Calculated properties

Formula & System & Theory & Remark & Length of the new Cl-Al bond in the product [Å] \\
\hline
alpha-AlF$_{3}$ (01$\bar{1}$2), 6-fold coordinated site & ligand transfer F* + HCl → Cl* + HF, which hands Cl to a top Al atom (originally bonded to 6 F), surface unit cell of 1.92 nm² & r²SCAN+rVV10 & - & 2.14 \\
fluorinated α-Al$_{2}$O$_{3}$(0001) with 15.3 F/nm² & ligand transfer F* + BCl3 → Cl* + BFCl2, which hands Cl to a top Al atom (originally bonded to 3 O and 3 F), surface unit cell of 1.37 nm² & r²SCAN+rVV10 & a surface atom is also pulled from its site; the product has a lower form & 2.05 \\